Computed values

Compound & Space group & System & Functional & Remark & ω_max(Γ) [cm-1] & observed \\
\hline
NaCl-type LaTe & - & - & PET-OMat-S (machine-learned potential) & without LO-TO splitting & 146 & - \\
Hg7S4Se3 & R3m & - & PET-MAD-S 1.6+D3(BJ) (machine-learned potential) & without LO-TO splitting & 273 & - \\
rhombohedral graphite (C) & R-3m & -1% biaxial strain in the (0001) plane & GFN1-xTB (tight binding) & without LO-TO splitting & 1564 & unstrained C (diamond, Fd-3m): highest zone-centre phonon 1332 cm⁻¹ (single crystal, Raman) \\
HfVNb2N4 & P2/m & - & PET-OMat-S (machine-learned potential) & without LO-TO splitting & 582 & - \\